Li2CuIBr2 in Cmc21 / r2SCAN / r2SCAN band gap before spin-orbit correction: 3.00 eV